Computed values

According to PET-MAD-S 1.6 (machine-learned potential), In5GaP6 (indium gallium phosphide) (space group C222) has a Voigt–Reuss–Hill shear modulus of 33.49 GPa, an E_Hill of 86.05 GPa, a Poisson's ratio (Hill) of 0.285, an empirically predicted hardness H_V of 5.057 GPa, a polycrystalline longitudinal sound velocity of 4.895 km s⁻¹ and a polycrystalline transverse sound velocity of 2.686 km s⁻¹.
At the MACE-MPA-0 (machine-learned potential) level, TaNb2N (tantalum niobium nitride) (space group C2/m) shows a Voigt–Reuss–Hill shear modulus of 89.01 GPa, an E_Hill of 239.8 GPa, a Poisson's ratio (Hill) of 0.347, a polycrystalline longitudinal sound velocity of 5.974 km s⁻¹, a polycrystalline transverse sound velocity of 2.891 km s⁻¹ and a Debye temperature Θ_D from the average sound velocity of 393.6 K.
At the EAM (force field) level, intermetallic FePt4 (space group I4/m) shows a Voigt–Reuss–Hill shear modulus of 74.38 GPa, an E_Hill of 205.1 GPa, an elastic stiffness coefficient c11 of 362.6 GPa, an elastic stiffness coefficient c12 of 231.1 GPa, an elastic stiffness coefficient c13 of 249.9 GPa and an elastic stiffness coefficient c33 of 356.1 GPa.
At the PBEsol level, ordered Mg0.2Hg0.4Zn0.4Se (space group I-4m2) shows a Voigt–Reuss–Hill shear modulus of 18.58 GPa, an E_Hill of 50.14 GPa, an elastic stiffness coefficient c11 of 85.39 GPa, an elastic stiffness coefficient c12 of 31.32 GPa and an elastic stiffness coefficient c13 of 48.35 GPa.
At the SevenNet-l3i5 (machine-learned potential) level, Ge2LaPtSi (space group I4mm) shows a Voigt–Reuss–Hill shear modulus of 22.98 GPa, an E_Hill of 64.01 GPa, an elastic stiffness coefficient c11 of 128.9 GPa, an elastic stiffness coefficient c12 of 88.49 GPa, an elastic stiffness coefficient c13 of 83.78 GPa and an elastic stiffness coefficient c33 of 124.3 GPa.
According to PET-OMAD-S (machine-learned potential), Ge3HfO8 (space group Cmmm) has a Voigt–Reuss–Hill shear modulus of 114.6 GPa, an E_Hill of 292.8 GPa, a Poisson's ratio (Hill) of 0.278, a polycrystalline longitudinal sound velocity of 7.227 km s⁻¹, a polycrystalline transverse sound velocity of 4.009 km s⁻¹ and a Debye temperature Θ_D from the average sound velocity of 613.5 K.
According to SevenNet-0 (machine-learned potential), Lu2MnNi3Ge4 (space group C222) has a Voigt–Reuss–Hill shear modulus of 30.45 GPa, an E_Hill of 84.07 GPa, a maximum zone-centre phonon frequency ω_max of the modelled cell of 275.4 1/cm, an alloy formation enthalpy from the I4/mmm parent compounds LuMn2Ge2 and LuNi2Ge2 of 2.907 meV per atom, a Poisson's ratio (Hill) of 0.380 and a polycrystalline longitudinal sound velocity of 4.164 km s⁻¹.
At the PBEsol level, MgZnCd3Te5 (space group P1) shows a Voigt–Reuss–Hill shear modulus of 14.99 GPa, an E_Hill of 40.16 GPa, a maximum zone-centre phonon frequency ω_max of the modelled cell of 246.8 1/cm, an alloy formation enthalpy from the I-4 parent compounds MgZn4Te5 and MgCd4Te5 of 1.476 meV per atom, a Poisson's ratio (Hill) of 0.339 and a polycrystalline longitudinal sound velocity of 3.374 km s⁻¹.
At the SevenNet-l3i5 (machine-learned potential) level, InGaSb (space group P63/mmc) shows a Voigt–Reuss–Hill shear modulus of 2.62 GPa, an E_Hill of 7.70 GPa, an elastic stiffness coefficient c11 of 45.76 GPa, an elastic stiffness coefficient c12 of 42.42 GPa, an elastic stiffness coefficient c13 of 36.99 GPa and an elastic stiffness coefficient c33 of 44.28 GPa.
According to EAM (force field), intermetallic CoPd3Ni4 (space group P4/mmm) has a Voigt–Reuss–Hill shear modulus of 50.96 GPa, an E_Hill of 137.7 GPa, an elastic stiffness coefficient c11 of 234.9 GPa, an elastic stiffness coefficient c12 of 90.74 GPa, an elastic stiffness coefficient c13 of 137.7 GPa and an elastic stiffness coefficient c33 of 179.5 GPa.
According to PET-OMAD-S (machine-learned potential), Hg4BeSeTe4 (space group R3m) has a Voigt–Reuss–Hill shear modulus of 13.22 GPa, an E_Hill of 36.10 GPa, an elastic stiffness coefficient c11 of 62.05 GPa, an elastic stiffness coefficient c12 of 33.15 GPa, an elastic stiffness coefficient c13 of 32.66 GPa and an elastic stiffness coefficient c33 of 82.64 GPa.
According to PET-OMat-S (machine-learned potential), intermetallic CaHfNbIr2 (space group I-4m2) has a Voigt–Reuss–Hill shear modulus of 39.09 GPa, an E_Hill of 106.7 GPa, an elastic stiffness coefficient c11 of 175.1 GPa, an elastic stiffness coefficient c12 of 112.3 GPa, an elastic stiffness coefficient c13 of 106.1 GPa and an elastic stiffness coefficient c33 of 182.8 GPa.
At the rVV10 level, CdGa2HfO6 (cadmium gallium hafnium oxide) (space group P-3m1) shows a Voigt–Reuss–Hill shear modulus of 53.16 GPa, an E_Hill of 143.8 GPa, an elastic stiffness coefficient c11 of 216.2 GPa, an elastic stiffness coefficient c12 of 112.7 GPa and an elastic stiffness coefficient c13 of 143.0 GPa.
According to SevenNet-0 (machine-learned potential), BaN6 (barium nitride) (space group Fddd) has a Voigt–Reuss–Hill shear modulus of 12.51 GPa, an E_Hill of 32.71 GPa, a Poisson's ratio (Hill) of 0.307, a polycrystalline longitudinal sound velocity of 3.957 km s⁻¹, a polycrystalline transverse sound velocity of 2.087 km s⁻¹ and a Debye temperature Θ_D from the average sound velocity of 263.7 K.
According to PET-OMat-S (machine-learned potential), intermetallic ZrTi2Co6Sn3 (space group Immm) has a Voigt–Reuss–Hill shear modulus of 86.06 GPa, an E_Hill of 216.8 GPa, a maximum zone-centre phonon frequency ω_max of the modelled cell of 241.3 1/cm, an alloy formation enthalpy from the Fm-3m parent compounds ZrCo2Sn and TiCo2Sn of 9.625 meV per atom, a Poisson's ratio (Hill) of 0.260 and a polycrystalline longitudinal sound velocity of 5.582 km s⁻¹.
At the MACE-MPA-0+D3(BJ) (machine-learned potential) level, PtS3SeSn (space group Cm) shows a Voigt–Reuss–Hill shear modulus of 25.47 GPa, an E_Hill of 65.67 GPa and a Poisson's ratio (Hill) of 0.289.
According to PBEsol, VTlF3 (vanadium thallium fluoride) (space group Pm-3m) has a Voigt–Reuss–Hill shear modulus of 20.90 GPa, an E_Hill of 57.87 GPa, a largest atomic spin magnetic moment of 2.312 Bohr magnetons, a Poisson's ratio (Hill) of 0.384, a polycrystalline longitudinal sound velocity of 3.903 km s⁻¹ and a polycrystalline transverse sound velocity of 1.693 km s⁻¹.
According to PET-MAD-S 1.6 (machine-learned potential), intermetallic Ta2PtCu3 (space group R-3m) has a Voigt–Reuss–Hill shear modulus of 89.58 GPa, an E_Hill of 234.8 GPa, an elastic stiffness coefficient c11 of 327.7 GPa, an elastic stiffness coefficient c12 of 172.2 GPa, an elastic stiffness coefficient c13 of 133.3 GPa and an elastic stiffness coefficient c33 of 325.7 GPa.
According to PET-OMAD-S (machine-learned potential), Al5N2As3 (space group Cm) has a Voigt–Reuss–Hill shear modulus of 51.18 GPa, an E_Hill of 130.9 GPa, a Poisson's ratio (Hill) of 0.279, a polycrystalline longitudinal sound velocity of 6.591 km s⁻¹, a polycrystalline transverse sound velocity of 3.652 km s⁻¹ and a Debye temperature Θ_D from the average sound velocity of 473.1 K.
At the PET-OMAD-S (machine-learned potential) level, LiAlTe2 (lithium aluminum telluride) (space group P-3m1) shows a Voigt–Reuss–Hill shear modulus of 19.08 GPa, an E_Hill of 50.02 GPa, an elastic stiffness coefficient c11 of 81.28 GPa, an elastic stiffness coefficient c12 of 36.34 GPa, an elastic stiffness coefficient c13 of 19.06 GPa and an elastic stiffness coefficient c33 of 86.10 GPa.
According to PBEsol, NbRuAs (niobium ruthenium arsenide) (space group F-43m) has a Voigt–Reuss–Hill shear modulus of 71.43 GPa, an E_Hill of 191.8 GPa, an elastic stiffness coefficient c11 of 279.3 GPa, an elastic stiffness coefficient c12 of 164.4 GPa and an elastic stiffness coefficient c44 of 82.64 GPa.
At the SevenNet-0 (machine-learned potential) level, intermetallic ScRhPd2 (space group P4/mmm) shows a Voigt–Reuss–Hill shear modulus of 39.34 GPa, an E_Hill of 108.8 GPa, an elastic stiffness coefficient c11 of 187.1 GPa, an elastic stiffness coefficient c12 of 140.1 GPa, an elastic stiffness coefficient c13 of 132.6 GPa and an elastic stiffness coefficient c33 of 204.6 GPa.
At the SevenNet-0 (machine-learned potential) level, intermetallic Fe2Co3Pt (space group P4mm) (remark: doubtful: it relaxed to a cell whose proportions differ from the given one's by over 8%) shows a Voigt–Reuss–Hill shear modulus of 78.83 GPa, an E_Hill of 194.8 GPa, an elastic stiffness coefficient c11 of 220.3 GPa, an elastic stiffness coefficient c12 of 37.58 GPa, an elastic stiffness coefficient c13 of 97.97 GPa and an elastic stiffness coefficient c33 of 201.9 GPa.
At the GFN1-xTB (tight binding) level, Al3AsP2 (space group Imm2) shows a Voigt–Reuss–Hill shear modulus of 35.41 GPa, an E_Hill of 90.81 GPa, a Poisson's ratio (Hill) of 0.282, an empirically predicted hardness H_V of 5.347 GPa, a polycrystalline longitudinal sound velocity of 6.439 km s⁻¹ and a polycrystalline transverse sound velocity of 3.547 km s⁻¹.
According to SevenNet-l3i5 (machine-learned potential), SrRuFeB2 (space group I-4m2) has a Voigt–Reuss–Hill shear modulus of 41.19 GPa, an E_Hill of 106.6 GPa, an elastic stiffness coefficient c11 of 177.9 GPa, an elastic stiffness coefficient c12 of 49.45 GPa, an elastic stiffness coefficient c13 of 51.54 GPa and an elastic stiffness coefficient c33 of 126.3 GPa.
According to PET-OMAD-S (machine-learned potential), Mo3IrCuAl3 (space group P3m1) has a Voigt–Reuss–Hill shear modulus of 62.02 GPa, an E_Hill of 166.1 GPa, an elastic stiffness coefficient c11 of 265.7 GPa, an elastic stiffness coefficient c12 of 131.7 GPa, an elastic stiffness coefficient c13 of 110.5 GPa and an elastic stiffness coefficient c33 of 310.6 GPa.
At the PET-OMat-S (machine-learned potential) level, Mg4N2Se (space group Cmcm) shows a Voigt–Reuss–Hill shear modulus of 51.51 GPa, an E_Hill of 129.3 GPa, a Poisson's ratio (Hill) of 0.255, a polycrystalline longitudinal sound velocity of 6.801 km s⁻¹, a polycrystalline transverse sound velocity of 3.901 km s⁻¹ and a Debye temperature Θ_D from the average sound velocity of 531.4 K.
According to SevenNet-0 (machine-learned potential), CaO6TeTi (space group P312) has a Voigt–Reuss–Hill shear modulus of 40.31 GPa, an E_Hill of 105.4 GPa, an elastic stiffness coefficient c11 of 198.1 GPa, an elastic stiffness coefficient c12 of 97.85 GPa, an elastic stiffness coefficient c13 of 49.53 GPa and an elastic stiffness coefficient c33 of 100.1 GPa.
At the vdW-DF2 level, YSn3Sb4 (yttrium tin antimonide) (space group Pm-3m) (remark: doubtful) shows a Voigt–Reuss–Hill shear modulus of 13.63 GPa, an E_Hill of 36.65 GPa and a Poisson's ratio (Hill) of 0.344.
At the Stillinger-Weber (force field) level, Cd5S4Te (space group I-4) shows a Voigt–Reuss–Hill shear modulus of 35.42 GPa, an E_Hill of 88.00 GPa, an elastic stiffness coefficient c11 of 99.92 GPa, an elastic stiffness coefficient c12 of 33.28 GPa, an elastic stiffness coefficient c13 of 37.29 GPa and an elastic stiffness coefficient c33 of 96.32 GPa.
At the PET-OMat-S (machine-learned potential) level, YNiB2 (yttrium nickel boride) (space group Amm2) shows a Voigt–Reuss–Hill shear modulus of 58.25 GPa, an E_Hill of 151.5 GPa, a Poisson's ratio (Hill) of 0.300, a polycrystalline longitudinal sound velocity of 6.282 km s⁻¹, a polycrystalline transverse sound velocity of 3.357 km s⁻¹ and a Debye temperature Θ_D from the average sound velocity of 467.8 K.
At the MACE-MPA-0 (machine-learned potential) level, Au3Ca6Pd2Sb (space group Immm) shows a Voigt–Reuss–Hill shear modulus of 22.13 GPa, an E_Hill of 57.26 GPa, a maximum zone-centre phonon frequency ω_max of the modelled cell of 187.6 1/cm, an alloy formation enthalpy from the Fm-3m parent compounds Ca2PdAu and Ca2SbAu of 10.69 meV per atom, a Poisson's ratio (Hill) of 0.294 and a polycrystalline longitudinal sound velocity of 3.378 km s⁻¹.